We ran RPBE//r2SCAN+rVV10 on the etch step (*N)2(*NH)Si(NH2) + HCl(g) → (*N)2(*NH)SiCl + NH3(g) (HCl replacing NH2) on β-Si3N4(0001) with 6.0 NH2 and 6.0 NH per nm² (1.50 nm² cell) (remark: r2SCAN+rVV10 missed its lab check on barriers; a higher saddle may lie on the way; the saddle covers only a later part of the step; the saddle covers only part of the step) and found that its reverse reaction barrier with the products still adsorbed is 1.86 eV.

We ran BEEF-vdW on rev-vdW-DF2 geometries on an ordered monolayer of the phosphonic acid C6H6F9O3P (R-PO(OH)2 → RPO3H* + H*, R = 1H,1H,2H,2H-perfluorohexyl, H* on a surface anion) on clean AlN(10-10) (2.16 molecules/nm², 1 per cell) (remark: not checked against measurements; protons moved, so the layer isn't quite the equation's product) and found that its grafting energy per molecule from the vapour onto the ungrafted surface (favourable when negative) is -6.74 eV.

When the Pd<sub>i</sub> defect in ordered Hf<sub>0.5</sub>Zr<sub>0.5</sub>O<sub>2</sub> (space group Cmmm) (under the most favourable growth conditions for the dopant, Δμ_Pd = 0 eV relative to the elemental phase) is calculated with r2SCAN with HSE06 band edges (remark: a lower state may be missing; not checked against measurements), the formation energy in the +3 charge state with the Fermi level at the valence band maximum is -3.37 eV, the formation energy in the +2 charge state with the Fermi level at the valence band maximum is -1.62 eV, the formation energy in the +1 charge state with the Fermi level at the valence band maximum is 0.98 eV, the formation energy in the 0 charge state with the Fermi level at the valence band maximum is 3.78 eV, the formation energy in the -1 charge state with the Fermi level at the valence band maximum is 8.53 eV and the formation energy in the -2 charge state with the Fermi level at the valence band maximum is 12.78 eV.

We ran PBE0-D3(BJ)/SMD//B3LYP-D4 with 12 explicit outer waters on the aqueous equilibrium [Ru(C2O4)2(H2O)2]⁻ ⇌ [Ru(C2O4)2(OH)(H2O)]²⁻ + H⁺ (ligand, in any protonation state: oxalate) (remark: the same calculation in ωB97M-V/SMD missed its lab check; the method's mean absolute error on like measurements is 2.2 log units) and found that its dissociation constant (pKa, 25 °C) is 6.9.

We ran PBEsol on r2SCAN+rVV10 geometries on a free-standing (100) slab of nonpolar orthorhombic (Pbcn) ZrO<sub>2</sub> with 6 cation layers (both surfaces with 1 × (2 F in place of one O) per 29 Å² cell each, indexed to a 5.0 Å × 5.6 Å × 5.2 Å cell) (remark: not checked against measurements; the Pbcn crystal isn't quite a minimum; the bare film is only metastable) and found that its energy of the exchange reaction between the bare film and HF, evolving H<sub>2</sub>O, per O replaced by 2 F (negative if exothermic) is -2.776 eV.

We ran B2GP-PLYP-D3(BJ)//ωB97X-D3(BJ) on the gas-phase dissociation ScEt2(NH2) → ScEt(NH2) + C2H5 (remark: not checked against measurements) and found that its bond dissociation energy (BDE) at 0 K is 2.84 eV.

We ran r²SCAN on an O atom (bonded to 3 Ga at 1.85 to 1.97 Å) in amorphous GaZnO_x (Ga/Zn = 5/1) (quenched sample no. 4, free of defects) (remark: such values missed their lab check; a learned potential made the glass) and found that its ¹⁷O NMR quadrupolar coupling parameter C_Q is 3.44 MHz and its electric field gradient asymmetry parameter is 0.61.

When CH<sub>2</sub>OH* on C<sub>2</sub>H<sub>5</sub>-precovered Ru(0001), 5.9 C<sub>2</sub>H<sub>5</sub> nm⁻² (cell cross-section 1.02 nm^2) is calculated with rev-vdW-DF2, the Bader net charge Q<sub>ads</sub> is -0.29 e, the work function change upon adsorption, ΔΦ is 0.12 eV and the highest harmonic wavenumber of the adsorbate is 3492 cm^-1.

We ran rev-vdW-DF2 on the reaction Ta(NH3)Cp2* → TaCp2* + NH3* on N-terminated ε-TaN(10-11) (remark: this method puts whole depositions too far uphill) and found that its ΔE of reaction with adsorbates at infinite separation is -1.23 eV.

We ran rev-vdW-DF2 on the band of the O-H stretch of OH bonded to Ru and Si (one mode per cell) at the reacting site after the step O-Ru(C5H5)* + H2O → O-Ru(OH)* + CpH (earlier: RuCp2 binds at O-H and loses Cp as CpH) on α-cristobalite SiO2(101) with 4.9 single silanols per nm² (1.6 nm² cell) (remark: such values missed their lab check in r2SCAN+rVV10; the product may have lower forms) and found that its ν̃_harm is 3541 cm^-1.

When the reaction MoO2(acac)2(g) + 6 SiH4(g) → Mo(s) + 10/3 CH3CCH(g) + 6 SiO(g) + 37/3 H2(g) (acac: acetylacetonate) is calculated with r2SCAN+rVV10//rev-vdW-DF2 (remark: this method missed its lab check, putting depositions too far uphill), the E<sub>elec</sub>(products) − E<sub>elec</sub>(reactants) is 16.44 eV, the reaction free energy at 200 °C with each gas at 1 bar is 5.68 eV, the reaction free energy at 300 °C with each gas at 1 bar is 3.66 eV and the reaction free energy at 400 °C with each gas at 1 bar is 1.63 eV.

We ran PBEsol on rescaled r2SCAN geometries on I trapped at a vacancy of Al in tetragonal Al<sub>3</sub>Ti (space group I4/mmm) (lowest-energy Al site) (remark: not checked against measurements; the lowest interstitial has a host atom off its site, which may take a high barrier to reach; a lower, broken-up form of the interstitial isn't counted; includes the vacancy's move to another kind of site) and found that its log10 of the vacancy concentration per host atom required to trap 50% of the I at 100 °C is -74.3, its log10 of the vacancy concentration per host atom required to trap 50% of the I at 400 °C is -41.3 and its log10 of the vacancy concentration per host atom required to trap 50% of the I at 800 °C is -26.0.

When the Sn<sub>Hf</sub>-In<sub>Hf</sub> associate in monoclinic HfO<sub>2</sub> (space group P2<sub>1</sub>/c) (charge 0, spin 1/2, about C1 symmetry, nucleus: O with 3 Hf at 2.03 to 2.16 Å, 2.77 Å from the atom with the most spin) is calculated with r2SCAN on HSE06 geometries (remark: a lower, rearranged state exists; in a test radical the isotropic part was over 25% off the all-electron value), the ¹⁷O A<sub>iso</sub> is -11.3 MHz and the anisotropic ¹⁷O hyperfine coupling constant b (A∥ = a + 2b) is -11.7 MHz.

When an M-phase (P21/c) Hf<sub>0.5</sub>Zr<sub>0.5</sub>O<sub>2</sub> (-111) film with 6 layers of metal ions and vacuum on both sides (Hf/Zr alternating plane by plane, clean surfaces, 2 substitutional Sm at Hf sites with 1 O vacancy in a 44 Å² lateral cell, dopants in the second cation layer from the surface) is calculated with one-shot HSE06 on r2SCAN+rVV10 orbitals and geometries (remark: the same calculation in r2SCAN+rVV10 missed its lab check; includes a move of the O vacancy to the surface), the segregation energy from the film center, negative if favorable is -0.492 eV per Sm.

We ran PBE0-D3(BJ)/SMD//B3LYP-D4 on the aqueous cleavage of the Si-N bond of Si(NHSiH3)2F-NHSiH3 (a cluster model of silicon nitride) by acid hydrolysis with H3O⁺ (3 further explicit waters, etchant at 1 mol/L, associative path) (remark: this method missed its lab check) and found that its Gibbs free energy change for forming the third intermediate (adduct) from the isolated reactants at 25 °C is 31.3 kJ mol⁻¹ and its relative Gibbs energy of intermediate 4 (adduct, 25 °C, separated reactants taken as zero) is 9.9 kJ mol⁻¹.

We ran r2SCAN+rVV10 on a free-standing (111) film of 6 cation layers cut from monoclinic (P21/c) HfO2 (bare, doped with 1 La for Hf and 1 interstitial H per 49 Å² cell, dopants in the outermost cation layer) (remark: not checked against measurements; the k-mesh can miss a band edge) and found that its ionization potential (IP) at the face nearest the dopants is 6.19 eV, its ionisation energy of the far face is 7.18 eV, its χ (dopant-side surface) is 1.66 eV, its electron affinity E<sub>ea</sub> of the film face away from the dopants is 2.65 eV and its calculated E<sub>g</sub> (counting any surface states) is 4.53 eV.